Calculated properties

Measurements on V2Ca3O8 (R3c) find a refractive index of 1.89 (single crystal). V₂Ca₃O₈ in C2/m, monoclinic was studied in HSE06+BSE, where its binding energy of the lowest direct exciton equals 1.813 eV, its energy of the lowest bright exciton equals 3.968 eV and its refractive index at 589 nm with excitons equals 2.028.